formula  space group  case  functional  remark  result
H-covered Ru(0001) (θ = 1 ML, fcc sites)  -  C atom (bonded to 2 H, N and C) of intact adsorbed BuNH2, adsorbed at a surface density of 0.99 × 10¹⁴ per cm²  r2SCAN ΔSCF on r2SCAN+rVV10 geometries  its lab check passed, but had no case like this; the hole is probably overscreened in this small cell  core-level C 1s binding energy (from the Fermi level, calibrated to one measured line) 285.85 eV
thermal ALD of RhSi on Si-terminated MnP-type RhSi(011) (axes b < a < c) from RhCl3, then SiH3N(CH3)2  -  doses: 10 Pa for 2 s then 100 Pa for 10 s, with 5 s purges  a mean-field microkinetic model on r2SCAN+rVV10//rev-vdW-DF2 (worse than guessing on published processes)  this model missed its lab check; growth from the precursor alone may be false; some by-products' volatility is assumed; saturation is unsure, as dense layers rebuild the surface; the window has gaps; a dose's limit may be the assumed depth at some temperatures  lowest temperature of the ALD window (scanned from 50 to 400 °C) 50 °C; highest temperature of the ALD window (scanned from 50 to 400 °C) 150 °C
Si0.5Ge0.5(100)-(2×1), with one H on each dimer atom  -  C atom (in C6H18N3Zr; bonded to 3 H and N; one of 6 alike) of the adsorbed product of the step Si-H* + Zr(NMe2)4 → Si-Zr(NMe2)3* + HNMe2, coverage 0.82 per nm²  r2SCAN ΔSCF on r2SCAN+rVV10 geometries  not checked against measurements; one random arrangement of the alloy; the product may have lower forms  core-level C 1s binding-energy shift (relative to C bonded to 3 H and N in gaseous Zr(NMe2)4) -0.09 eV; initial-state part of the C 1s shift (relative to C bonded to 3 H and N in gaseous Zr(NMe2)4) 0.93 eV; final-state (screening) part of the C 1s shift (relative to C bonded to 3 H and N in gaseous Zr(NMe2)4) -1.02 eV
bare W(100)  -  one impact of a neutral 25 eV He atom, incident along the normal, on a line that passes 1.36 Å from W at the top and 1.23 Å from W 1.5 Å below the top, slab at 0 K, depths below the host's highest atom, negative above it  r2SCAN molecular dynamics  one trajectory, not a mean  gain in potential energy (at 0.4 fs) 0.03 eV; gain in potential energy (at 2.2 fs) 0.13 eV; gain in potential energy (at 4.1 fs) 0.37 eV; gain in potential energy (at 6 fs) 1.10 eV; gain in potential energy (at 8 fs) 3.56 eV; gain in potential energy (at 10 fs) 5.39 eV
gas-phase ligand-exchange reaction ScCl3 + SiH2I2 → ScCl2I + SiH2ClI  -  -  CCSD(T)//ωB97X-D3(BJ)  not checked against measurements  reaction enthalpy at 298 K -2.3 kJ/mol
La3Te4  I-43d  r2SCAN structure  r²SCAN  without dispersion, so weakly bound layers or chains may lie too far apart  product ρλ of resistivity and mean free path (constant mean free path) 29.4 ×10⁻¹⁶ Ω m²
amorphous oxide with a metal composition of In:Ga:Zn = 1:2:1  -  Zn atom (bonded to 4 O; to 5 O without the defect; 2.81 Å from the defect) at interstitial H (charge -1; as H on metal; nearest metals Ga at 1.7 Å, In at 2.1 Å, In at 2.4 Å, Zn at 2.8 Å and In at 3.0 Å)  LAK on r2SCAN geometries  such values missed their lab check; a learned potential made the glass; usually not the lowest form at this charge; includes a lasting rearrangement of the glass  quadrupole coupling C_Q of ⁶⁷Zn 18.5 MHz
hydroxylated m-ZrO2(-111) with 4.5 bridging OH/nm²  -  reaction O-H* + Ru(PhEt)(Et-chd) → O-Ru(Et-chd)(PhEt·H)* (Ru(PhEt)(Et-chd) = (1-ethyl-1,4-cyclohexadiene)(ethylbenzene)ruthenium), 1.33 nm² supercell, gas pressure 10 Pa  transition-state theory on HSE06-D3(BJ)//r2SCAN+rVV10  r2SCAN+rVV10 missed its lab check on sticking probabilities; a higher saddle may lie on the way; a lower path may exist; with estimated vibrations  log10 of the rate constant of the reaction from the adsorbed state in s⁻¹ (250 °C) -8.9
bare Ag(111)  -  ordered monolayer of the thiol C4H10S (R-SH → RS* + ½ H2, R = butyl), 5.56 molecules per nm², 2 per cell  r2SCAN+rVV10 on rev-vdW-DF2 geometries  not checked against measurements; without the metal adatoms that real thiolates bind  reaction energy per molecule (from the uncoated surface and the gas, negative if favourable) -1.05 eV
amorphous oxide with a metal composition of In:Ga:Zn = 5:1:3  -  O atom (neighbours Zn at 1.98 Å (which has 4 O), Zn at 1.98 Å (4 O), Zn at 2.00 Å (4 O), In at 2.16 Å (6 O)), undefected host, quenched structure no. 1, broadening width 1 eV, energies corrected to reproduce the experimental peak in ZnO  LAK with a full core hole on r2SCAN geometries  such values missed their lab check; a learned potential made the glass  onset of the O K-edge absorption (where the cross-section reaches 0.25 Mb) 531.84 eV; centroid of the O K-edge absorption (over 528 to 548 eV) 538.41 eV; peak energy of the O K-edge absorption (1st of 2 peaks) 534.7 eV; peak energy of the O K-edge absorption (2nd of 2 peaks) 537.1 eV
fluorinated β-Ga2O3(010), with 11.6 F per nm²  -  ligand transfer F* + Si(CH3)4 → CH3* + SiF(CH3)3, which hands CH3 to a top Ga atom (originally bonded to 3 F and 2 O), 1.37 nm² cell  RPBE//r2SCAN+rVV10  r2SCAN+rVV10 missed its lab check on barriers; a lower path may exist; the product has a lower form; the surface is metastable, as it has a lower form  overall barrier (largest rise from any state to a later one, desorption included) 0.92 eV
Cl on O's site in amorphous In-Ga-Zn oxide (In:Ga:Zn = 2:1:2)  -  at an O site originally bonded to Zn at 1.88 Å, Ga at 2.07 Å, In at 2.16 Å, In at 2.34 Å, Fermi level at the conduction band minimum, against ½Cl2 and ½O2  HISS  a learned potential made the glass; not checked against measurements; one site in one model  formation energy (charge +1) 2.32 eV; formation energy (charge -1) 2.81 eV
gaseous BMeCl⁻  -  anion of: chloro(methyl)boron  ωB97M-V//ωB97X-D3(BJ)  -  ground-state spin multiplicity 1
amorphous Ga-Zn oxide (Ga:Zn = 1:2)  -  O atom (bonded to 2 Ga and 2 Zn at 1.89 to 2.45 Å), defect-free, quenched sample 1  r²SCAN  such values missed their lab check; a learned potential made the glass  quadrupole coupling C_Q of ¹⁷O 4.31 MHz; field-gradient asymmetry η 0.23
amorphous oxide with a metal composition of In:Ga:Zn = 3:1:2  -  Zn atom (bonded to 4 O; 2.35 Å from the defect) at interstitial H (charge +1; as a hydroxyl; nearest metals Zn at 2.3 Å, Zn at 2.3 Å, Zn at 2.5 Å, In at 2.6 Å and In at 2.7 Å)  r²SCAN  not checked against measurements; a learned potential made the glass; without the cell's charged background, about 0.2 eV higher per unit of positive charge; with the core hole its sign may differ  initial-state Zn 1s binding-energy shift (relative to its element's mean in the defect-free film) 0.18 eV; initial-state Zn 1s binding-energy shift (relative to the same atom without the defect) 0.23 eV
bare AlN(10-10)  -  band of the rock of CH3 bonded to N (the 3rd highest in wavenumber of 4 such; one mode per cell) at the reacting site after the step SiMe3(NMe2) → SiMe3* + NMe2*, slab model with a cell area of 0.9 nm²  r2SCAN+rVV10  not checked against measurements; the product may have lower forms  infrared intensity (per cell, field normal to the surface) 0.0 km/mol